| Crystal | System | Method | Net spin on all the Be atoms [electrons] | Net spin on all the C atoms [electrons] | Net spin on all the Si atoms [electrons] | Net spin on all the Ti atoms [electrons] |
|---|---|---|---|---|---|---|
| 4H-silicon carbide | pair made of a Be dopant on a Si site and a Ti dopant on a Si site, 4H, charge -1, S=1/2, h-site and k-site Si, nearly C1-symmetric | r2SCAN on HSE06 geometries | 0.05 | 0.90 | 0.04 | 0.02 |